DFT results

* Ba4SeTe3 [Cmmm], -1.6% biaxial strain in the (001) plane: SevenNet-0 (machine-learned potential) strain energy Es 1.745 meV per atom, direction-averaged in-plane stress σip (positive for tension) -0.539 GPa
* half-Heusler TiIrSb, [110] axis strained by +2.4%, remaining dimensions unchanged: AM05 strain energy Es 8.656 meV per atom, stress along the uniaxial loading direction (positive for tension) 6.099 GPa
* BeZnTe2 [R3m], +1.5% biaxial strain in the (0001) plane: DFT (r2SCAN) strain energy Es 4.040 meV per atom, direction-averaged in-plane stress σip (positive for tension) 1.698 GPa
* zinc-blende GaN [F-43m], +3% uniaxial strain along [111]: DFT-PBEsol strain energy Es 10.67 meV per atom, stress along the uniaxial loading direction (positive for tension) 10.51 GPa
* Mo3WO12 [Cm], -1.2% biaxial strain in the (001) plane: DFT-PBEsol strain energy Es 2.355 meV per atom, direction-averaged in-plane stress σip (positive for tension) -2.374 GPa
* InScAl3N5 [R3m, rhombohedral], [0001] axis strained by +2.4%, remaining dimensions unchanged: DFT (LDA) strain energy Es 7.750 meV per atom, stress along the uniaxial loading direction (positive for tension) 8.584 GPa
* Zr2CoNi [P21/m, monoclinic], -0.5% (001) biaxial strain: EAM (force field) (remark: doubtful: it relaxed to a cell whose proportions differ from the given one's by over 8%) strain energy Es 0.311 meV per atom, direction-averaged in-plane stress σip (positive for tension) -0.636 GPa
* YInGe2O7 [C2, monoclinic], -1% (001) biaxial strain: r2SCAN+rVV10+SOC strain energy Es 1.533 meV per atom, direction-averaged in-plane stress σip (positive for tension) -1.868 GPa
* NiAg5 [Cmmm, orthorhombic], (001) in-plane biaxial strain of +1.5%, no out-of-plane cell relaxation: MACE-MPA-0 (machine-learned potential) strain energy Es 4.309 meV per atom, direction-averaged in-plane stress σip (positive for tension) 2.611 GPa
* RbO2Cl [Cmcm, orthorhombic], -0.5% (001) biaxial strain: r2SCAN+D4 strain energy Es 0.141 meV per atom, direction-averaged in-plane stress σip (positive for tension) -0.228 GPa
* Sr3CaSe8 [P2, monoclinic], +1.6% uniaxial deformation along [001]: DFT-PBEsol strain energy Es 0.529 meV per atom, stress along the uniaxial loading direction (positive for tension) 0.388 GPa
* NiCu4 [I4/m], +2.4% biaxial strain in the (001) plane: PET-OMAD-S (machine-learned potential) strain energy Es 4.561 meV per atom, direction-averaged in-plane stress σip (positive for tension) 2.447 GPa